Computed values

According to r2SCAN, cubic ZnCuYLa (space group F-43m) has an average Bader charge of La of 1.17 e, an average Bader charge of Y of 1.48 e, an average Bader charge of Cu of -1.34 e and an average Bader charge of Zn of -1.31 e.
According to r2SCAN, monoclinic Ir3RuMn (space group C2/m) has an average Bader charge of Mn of 0.89 e, an average Bader charge of Ru of 0.21 e and an average Bader charge of Ir of -0.37 e.
According to r2SCAN, tetragonal BiMgSc2 (space group P4/mmm) has an average Bader charge of Sc of 1.04 e, an average Bader charge of Mg of -0.14 e and an average Bader charge of Bi of -1.94 e.
According to r2SCAN, monoclinic PaPbF7 (space group P2_1/m) has an average Bader charge of Pb of 1.70 e, an average Bader charge of Pa of 3.30 e and an average Bader charge of F of -0.71 e.
According to r2SCAN, monoclinic Au4CuHf (space group C2/m) has an average Bader charge of Hf of 1.91 e, an average Bader charge of Cu of 0.35 e and an average Bader charge of Au of -0.56 e.
According to r2SCAN, PrRhO3 (space group Pnma) has an average Bader charge of Pr of 2.23 e, an average Bader charge of Rh of 1.31 e and an average Bader charge of O of -1.18 e.
At the r2SCAN level, BaAuScSe2S (space group Cmcm) shows an average Bader charge of Ba of 1.46 e, an average Bader charge of Au of -0.12 e, an average Bader charge of Sc of 1.84 e, an average Bader charge of Se of -1.06 e and an average Bader charge of S of -1.06 e.
According to r2SCAN, Na3VO3Se (space group R3c) has an average Bader charge of Na of 0.88 e, an average Bader charge of V of 2.05 e, an average Bader charge of O of -1.16 e and an average Bader charge of Se of -1.19 e.
At the r2SCAN+rVV10 level, cubic In8Sr19N7 (space group Fm-3m) shows an average Bader charge of Sr of 1.30 e, an average Bader charge of In of -1.34 e and an average Bader charge of N of -2.01 e.
According to r2SCAN+U, Sr2NiRhO6 (space group Fm-3m) has an average Bader charge of Sr of 1.65 e, an average Bader charge of Ni of 1.44 e, an average Bader charge of Rh of 1.98 e and an average Bader charge of O of -1.12 e.
At the r2SCAN level, tetragonal InPt6Zr (space group P4/mmm) shows an average Bader charge of Zr of 1.97 e, an average Bader charge of Pt of -0.51 e and an average Bader charge of In of 1.11 e.
At the r2SCAN level, hexagonal In3Cu2La3 (space group P-62m) shows an average Bader charge of La of 1.30 e, an average Bader charge of Cu of -0.91 e and an average Bader charge of In of -0.69 e.